transition-state theory on HSE06-D3(BJ)//r2SCAN+rVV10 run on α-cristobalite SiO₂(101) slab terminated by 4.9 single Si–OH groups per nm² of surface, etch step (*O)3SnF + HCl(g) → (*O)2SnClF···*OH (HCl adding across the Sn-O back bond; Sn in place of the reacting Si atom), A_cell = 1.63 nm² (remark: r2SCAN+rVV10 missed its lab check on barriers) finished: log₁₀[r(1 Torr, 250 °C)/s⁻¹] for reaction from the gas phase (r per free site) = 4.1, log₁₀[r(1 Torr, 600 °C)/s⁻¹] for reaction from the gas phase (r per free site) = 3.5, log base 10 of the per-second reaction rate constant of the adsorbed species at 25 °C = 7.6, log base 10 of the per-second reaction rate constant of the adsorbed species at 250 °C = 9.5, log base 10 of the per-second reaction rate constant of the adsorbed species at 600 °C = 10.5
r2SCAN ΔSCF on HSE06 geometries run on Al2O3 on Ga-terminated GaAs(001), O atom (bonded to 1 Al at 1.70 Å and 1 Ga at 1.79 Å with an angle of 121°; 0.4 Å into the GaAs from the interface) in a stack (remark: atoms' shifts narrowly missed their lab check; one small model of the interface; includes this model's interface dipole) finished: EB − ⟨EB⟩ for O 1s (average taken inside the amorphous Al₂O₃) = -2.56 eV
transition-state theory on optB88-vdW//r2SCAN+rVV10 run on bare NiAl(110) slab, reaction Mo(CO)6 → Mo(CO)5* + CO*, in-plane cell area 0.92 nm², pressure of the gas 10 Pa (remark: r2SCAN+rVV10 missed its lab check on sticking probabilities) finished: Arrhenius activation energy referenced to the adsorbed state at 250 °C = 0.02 eV, log10 of the rate constant from the adsorbed state in s⁻¹ at 250 °C = 12.5, log10 of the reverse rate constant in s⁻¹ at 250 °C = 0.8, log10 of the site-normalized forward reaction rate in s⁻¹ at 250 °C, treating the reaction as irreversible = 0.8
CCSD(T)//ωB97X-D3(BJ) run on gaseous BHEt2, name: diethylborane finished: ionisation energy (vertical) = 10.66 eV, adiabatic ionization energy = 9.69 eV
scalar-relativistic PBE0 run on an isolated pair of neutral Cu and Sn atoms, lowest electronic state found, head-on collision, by centre-of-mass energy (remark: not checked against measurements) finished: r_min at 1000 eV = 0.625 angstrom, r_min at 3000 eV = 0.4515 angstrom
r2SCAN+rVV10//rev-vdW-DF2 run on TiBr₂* → TiBr* + Br* on C49 TiSi₂(021) (Si-terminated, a < c < b setting) (remark: the same calculation in rev-vdW-DF2 missed its lab check) finished: reaction barrier measured from the adsorbed reactant = 0.19 eV
r2SCAN ΔSCF run on zinc-blende Si₀.₅Ge₀.₅, oxygen–hydrogen complex (Oᵢ–Hᵢ), an ordered alloy, charge +1, atom: Ge with 1 O at 1.94 Å and 3 Si at 2.36 to 2.39 Å, 1.9 Å from the defect (remark: such values missed their lab check; one k-point can split like atoms by about 0.3 eV; it made Ge-O's shifts about four times too small) finished: Ge 2p binding energy shift with respect to the pristine bulk = 1.04 eV
HSE06 on r2SCAN geometries run on In-Ga-Zn oxide (amorphous, 2:1:1 metal atomic ratio), In atom (bonded to 6 O at 2.09 to 2.53 Å), quenched, defect-free, sample ID 2 (remark: such values missed their lab check, which had only other elements; a learned potential made the glass) finished: ¹¹⁵In NQCC (C_Q) = -237 MHz
ωB97M-V with measured sublimation enthalpies and rev-vdW-DF2's formation energy of the solid run on the reaction Ir(EtCp)(cod)(g) + AlH(CH3)2(g) → IrAl(s) + 17/7 cyclo[C(CCH2)CHCHCHCH](g) + 47/7 H2(g), cod: 1,5-cyclooctadiene (remark: this method missed its lab check) finished: enthalpy of reaction at 298 K = 5.83 eV
ωB97M-V/SMD//B3LYP-D4 with no outer waters run on aqueous conversion of [Zr(C3H2O4)(OH)2(H2O)3] (distorted pentagonal bipyramidal, singlet, ligand bound by 2 carboxyl O) to [Zr(C3H2O4)(OH)2(H2O)2] (octahedral, singlet, ligand bound by 2 carboxyl O), balanced by liquid water; ligand, in any protonation state: malonate (remark: not checked against measurements) finished: change in standard Gibbs free energy at 25 °C = -7.6 kJ/mol
RPBE//r2SCAN+rVV10 run on α-AlF3(01-12) at its fivefold site, reaction Al* + F* + SiBr4(g) → AlBr* + SiFBr3(g) at a top Al atom (originally bonded to 5 F), 1.92 nm² cell (remark: not checked against measurements; a state may be metastable) finished: reaction energy ΔE for taking up the ligand = 0.78 eV
ωB97M-V//ωB97X-D3(BJ) run on gas-phase OH⁺ formation via e⁻ + RuO₂(OH)₂ → RuO₂(OH) + OH⁺ + 2e⁻ (remark: not checked against measurements) finished: thermochemical threshold at 0 K = 15.68 eV
ωB97M-V//ωB97X-D3(BJ) run on gaseous HfH⁺, singlet, cation of: hafnium monohydride (remark: spin-contaminated) finished: ΔE(singlet → triplet) excluding zero-point energy = 0.26 eV
HSE06 ΔSCF on r2SCAN+rVV10 geometries run on gaseous tetrakis(dimethylamino)silane (Si(NMe2)4), N atom (bonded to 2 C and Si; one of 4 alike), isolated molecule finished: binding energy Eb of the nitrogen 1s level with respect to the vacuum level on a scale anchored to one measured peak = 403.59 eV, N 1s CLS relative to N coordinated to 3 H in an isolated NH₃ molecule = -1.93 eV
r2SCAN ΔSCF on HSE06 geometries run on SiO2 on Si(110), Si atom (bonded to 3 Si at 2.36 to 2.41 Å; 2.1 Å from the defect's centre; 3.2 Å into the Si from the interface) at a Si vacancy (charge -2; 4.8 Å into the Si from the interface) in a stack (remark: atoms' shifts narrowly missed their lab check; one small model of the interface; the frozen core made Si's shifts 12% too large in test molecules) finished: Si 2p chemical shift relative to the same atom in the absence of the defect = -1.05 eV
HSE06 on r2SCAN geometries run on interstitially incorporated Rh in amorphous HfO₂, q = 0, cell-to-cell mean (remark: not checked against measurements; a learned potential made the glass) finished: diffusion barrier for 10 Å of travel starting at the global-minimum site = 2.41 eV
r²SCAN run on InGaZnO4 in P2/m, Al on Zn's site next to interstitial F, Ga and Zn ordered in rows, charge 0 finished: q_Bader(O) for one atom 1.8 Å from the defect center = -1.42 e, q_Bader(O) for one atom 1.9 Å from the defect center = -1.42 e, q_Bader(O) for one atom 2.1 Å from the defect center = -1.39 e, q_Bader(O) for one atom 2.4 Å from the defect center = -1.35 e, q_Bader(Zn) for one atom 2.6 Å from the defect center = 1.38 e, q_Bader(Ga) for one atom 2.7 Å from the defect center = 1.95 e
transition-state theory on r2SCAN+rVV10 run on Si₅₂N₅₆H₁₆ supercell representing Si-rich amorphous SiN:H with 13 at% H, reaction Si-N + H2O → Si-OH + H-N of one molecule with one Si-N bond, at one 1.73 Å bond picked as typical, with the attacked Si bonded to 1 H, 2 N and 1 Si, and the leaving N to 3 Si at angles of 108° and 127° to the bond (remark: not checked against measurements; the glass is a bond-switching model; other bonds change too; includes the molecule's move from another atom, where it may react more easily; the attacked bond doesn't fully break; no tunnelling or back reaction) finished: log10 of the attempt frequency in s⁻¹ at 25 °C, including the zero-point energy factor = 14.8, log10 of the first-order rate constant in s⁻¹ at 400 °C for a molecule adjacent to the bond = -0.8, log10 of the attempt frequency in s⁻¹ at 400 °C, including the zero-point energy factor = 13.6, log10 of the first-order rate constant in s⁻¹ at 900 °C for a molecule adjacent to the bond = 5.0, log10 of the attempt frequency in s⁻¹ at 900 °C, including the zero-point energy factor = 13.3
HSE06 + Boltzmann transport with a constant mean free path run on orthorhombic Ni₃Ta in Pmmn, r²SCAN geometry, a < c < b setting (remark: the same calculation in r2SCAN missed its lab check; so anisotropic that a polycrystal's value can lie far from the mean) finished: ordinary low-field Hall coefficient RH for B ∥ a at 295 K (negative for electrons) = 2.49 ×10⁻¹⁰ m³/C, ordinary RH (B ∥ b, B → 0, 295 K) = -0.369 ×10⁻¹⁰ m³/C, ordinary Hall coefficient R0 in the low-field limit (T = 295 K, H ∥ c, negative for electrons) = 0.147 ×10⁻¹⁰ m³/C, direction-averaged initial slope dρ_H/dB of the ordinary Hall resistivity at 295 K (negative if electron-like) = 0.757 ×10⁻¹⁰ m³/C
ωB97M-V//r2SCAN+rVV10 run on a-Si₃N₄ with 4.3 NH₂/nm² and 4.3 NH/nm², reaction N-H* + Hf(OiPr)4 → N-Hf(OiPr)3* + iPrOH (Hf(OiPr)4 = tetraisopropoxohafnium), in-plane cell area 2.33 nm² (remark: r2SCAN+rVV10 missed its lab check on barriers; its edge-sharing tetrahedra may be unusually reactive; one patch of a glass that a learned potential made; the slab has a lower form) finished: surface reaction barrier starting from the adsorbed state = 1.09 eV, ETS relative to the separated reactants = -1.22 eV
HSE06 on r2SCAN geometries run on non-crystalline Ga-Zn oxide of metal composition Ga:Zn = 5:1, Zn atom (neighbours O at 1.94, 1.94, 2.07 and 2.20 Å; nearest metal Ga at 3.12 Å; 2.19 Å from the defect) at an O vacancy (charge +1; the missing O was bonded to 3 Ga and 1 Zn; nearest metals Ga at 1.6 Å, Zn at 2.2 Å, Ga at 2.5 Å, Ga at 2.5 Å and Ga at 3.2 Å) (remark: a learned potential made the glass; this form is never the stable one in HSE06) finished: s contribution to the local spin moment in the PAW sphere = 0.002 electrons, p-electron spin moment of the atom within its PAW sphere = 0.003 electrons, d contribution to the atomic spin moment inside the PAW sphere = 0.005 electrons
RPBE//r2SCAN+rVV10 run on GaF3(01-12) with one added GaF3 unit, reaction Ga* + 3 F* + Al(CH3)3(g) → GaF2(CH3)(g) + AlF(CH3)2(g) at the added Ga atom (originally bonded to 6 F), 2.01 nm² cell (remark: r2SCAN+rVV10 missed its lab check on which materials etch) finished: ΔE_overall per atom removed = -0.62 eV
r2SCAN ΔSCF run on (010)-oriented monoclinic HfO₂ between (110)-oriented tungsten electrodes with an additional 5.6 oxygen atoms per square nanometre, Hf atom (bonded to 6 O at 2.01 to 2.30 Å and 1 N at 2.26 Å; bonded to the added N; 2.7 Å into the monoclinic HfO2(010) from the electrode's outer plane) at interstitial N (1.7 Å into the monoclinic HfO2(010) from the electrode's outer plane) in a stack (remark: atoms' shifts narrowly missed their lab check; one small model of the interface; atoms move off their sites; a final state screened by an electron from the metal, up to 1 eV under the poorly screened one; the oxide's binding energies are probably too high) finished: ΔEB(Hf 4f) relative to HfF₄ vapor (solid referred to the Fermi level, vapor to the vacuum level) = -9.28 eV
r2SCAN ΔSCF run on alpha-alumina in R-3c, carbon–carbon complex (C(Al)–C(Al)), charge +2, atom: O with 1 C at 1.27 Å and 2 Al at 1.96 to 2.21 Å, 1.3 Å from the defect (remark: such values missed their lab check) finished: O 1s binding energy shift with respect to the pristine bulk = 2.77 eV, initial-state O 1s binding-energy shift with respect to the pristine crystal = 2.76 eV, final-state contribution to the O 1s core-level shift relative to the perfect crystal = 0.01 eV